Calculations on MnMg3Cl8 (R-3m, No. 166) with r²SCAN+U+rVV10 yield a quadrupole coupling size (Mn) of 7.45 MHz and a highest NQR line (Mn) of 2.23 MHz. Calculations on CuMnYGe2 (I-4m2, No. 119) with r2SCAN meta-GGA yield a quadrupole coupling size (Ge) of 33.7 MHz and a highest NQR line (Ge) of 5.13 MHz. Calculations on Pd6CuZn (P4/mmm) with r2SCAN meta-GGA yield a quadrupole coupling size (Zn) of 0.666 MHz and a highest NQR line (Zn) of 0.200 MHz. With r2SCAN meta-GGA, we obtain for La4GeSb (P2_1/m, No. 11) a quadrupole coupling size (Sb) of 93.2 MHz and a highest NQR line (Sb) of 25.5 MHz. Calculations on CoNbP2 (Pnma, No. 62) with r2SCAN meta-GGA yield a quadrupole coupling size (Co) of 14.4 MHz and a highest NQR line (Co) of 3.08 MHz. With r2SCAN meta-GGA, we obtain for InZn2Hf (P4/mmm, No. 123) a quadrupole coupling size (Zn) of 15.5 MHz, a highest NQR line (Zn) of 4.63 MHz, a field gradient Vzz (In) of 15.3 ×10²¹ V/m², a field gradient's asymmetry (In) of 0.00, a quadrupole coupling size (In) of 285 MHz and a highest NQR line (In) of 47.5 MHz. With r2SCAN meta-GGA, we obtain for Cu3Au3Ga2 (R32) a quadrupole coupling size (Ga) of 5.94 MHz and a highest NQR line (Ga) of 2.97 MHz. With r²SCAN+rVV10, we obtain for C13H9ClFNO (Cc, No. 9) a quadrupole coupling size (N) of 3.44 MHz, a highest NQR line (N) of 2.91 MHz, a field gradient Vzz (Cl) of 36.1 ×10²¹ V/m², a field gradient's asymmetry (Cl) of 0.14, a quadrupole coupling size (Cl) of 71.4 MHz and a highest NQR line (Cl) of 35.8 MHz.